Calculated properties

Calculations on the gas-phase oxidative addition Ir(acac)(cod) + HCl → IrH(acac)(cod)Cl (acac: acetylacetonate, cod: 1,5-cyclooctadiene) with ωB97X-D3(BJ) yield a ΔS_rxn at 298 K and 1 bar of -150.9 J/(mol K) and a ΔZPVE from reactants to products of 15.1 kJ/mol.

Calculations on the step in which adsorbed MoO2I2 and adsorbed Al react to give adsorbed MoO2I and adsorbed AlI on Mo(110) with harmonic transition-state theory on rev-vdW-DF2 (remark: this method missed its lab check on barriers; a bond is so stretched that an adsorbate may be little more than its pieces) yield a log10 of the reverse rate coefficient in s⁻¹ per surface site at 300 °C, for unit coverages of the reacting species of 7.0.

Calculations on the aqueous oxidation of the Si-Si bond of SiH(OH)-Si on an edge of a ten-atom cage cut from silicon and capped with H, as on a (100) face (a cluster model of silicon) by peracetic acid (3 further explicit waters, etchant at 1 mol/L, multistep oxidation) with ωB97M-V/SMD//B3LYP-D4 (remark: this method missed its lab check) yield an electronic energy ΔE of the prereaction complex referenced to the free reactants of -45.7 kJ/mol, an Eel(TS1) − Eel(separated reactants) for Si–O bond formation with 3 H transfers of 17.6 kJ/mol, an electronic energy of the adduct intermediate relative to the separated reactants of -26.4 kJ/mol, an electronic energy of the second transition state relative to the separated reactants (2 Si-O bonds form, Si-Si breaks and O-O breaks) of 19.6 kJ/mol and an electronic energy of the post-reactive complex measured from the reactants at infinite separation of -556.0 kJ/mol.

Calculations on an isolated Co⁰–Xe⁰ atom pair (most stable electronic state found within the spin-unrestricted approach) with scalar-relativistic r²SCAN yield a net number of unpaired electrons at 0.3 Å of 1, a net number of unpaired electrons at 0.35 Å of 1, a net number of unpaired electrons at 0.4 Å of 1, a net number of unpaired electrons at 0.45 Å of 1, a net number of unpaired electrons at 0.5 Å of 1 and a net number of unpaired electrons at 0.6 Å of 1.

Calculations on an O vacancy near the interface of nitrided SiO2 on the polar faces of 4H-SiC (5.5 Å into the amorphous SiO2 from interface 1, the Si face, (0001), of 4H-SiC against nitrided SiO2, at a site bonded to 2 Si) with HSE06 (remark: one site in one model; shallow levels aren't counted) yield a thermodynamically stable charge state with EF at the 4H-SiC valence band maximum of 2 e and a stable charge state at the CBM of 4H-SiC of 0.00 e.

With r2SCAN, we obtain for the (40-41) TB in MoP (WC structure) (remark: not checked against measurements) a grain-boundary energy γGB of 1.449 J/m^2 and an area-normalized excess volume of 0.27 Å.

With r2SCAN, we obtain for a disordered bcc W0.25Mo0.75 alloy slipped on (110) by half the Burgers vector 1/2[1-11] (without solute segregation) (remark: rough) an increase in separation across the fault, along the fault normal of 0.19 Å.

With RPA+rSE@PBEsol//r²SCAN+rVV10, we obtain for AlMe2Cl adsorbed on GaN(0001), with NH2 on three in four of the top Ga atoms and NH3 on the rest (coverage 0.95 per nm², intact) (remark: not checked against measurements; the slab has an unscreened polarization field; counts from the monomer, though the vapour can be largely dimers) an E_ads (negative for stable adsorption) of -1.27 eV.